Calculated properties

At the PBEsol level, bromine atoms randomly occupying aluminum lattice sites in Al [Fm-3m, no. 225] (2.9 defects per 100 lattice sites) (remark: many defects may have changed form on relaxing) shows a shortest distance from Br to the nearest Br of 2.95 Å, a shortest distance from Br to the nearest Al of 2.49 Å and a shortest distance from Al to the nearest Al of 2.59 Å.